Calculated properties

Compound, Symmetry, Functional, Energy change ΔE on losing sulfur as a solid [eV per S atom], Mass fraction released as S in the first step [%]
Cs2TiS3, Cmcm, r²SCAN, 2.01, 2.8
RbNaS, P4/nmm, r²SCAN, 3.84, 22.8
CuAu-ordered InCuS2, P-4m2, r²SCAN, 1.14, 13.2